Simulation summary

## NaBiHf2O6 (C2/m), V substituting for Hf, 1 in 6
DFT-HSE06 results
calculated widest DOS gap near the Fermi level E_F: 3.602 eV
calculated gap between the highest occupied and lowest unoccupied levels: 3.602 eV
total magnetic moment per cell: 1 Bohr magnetons